DFT results

With DFT (r2SCAN), we obtain for orthorhombic Yb₂CuGe₆ (Amm2, no. 38) a colour CIELAB (L*) of 82, a colour CIELAB (a*) of 2, a colour CIELAB (b*) of 2 and a colour CIELAB (C*) of 3. Calculations on cubic YNi₄In (F4̄3m, no. 216) with DFT (r2SCAN) yield an electrons per atom (filled shells, In 5p) of 2.3 and a band centre from the Fermi level (filled shells, In 5p) of -3.61 eV.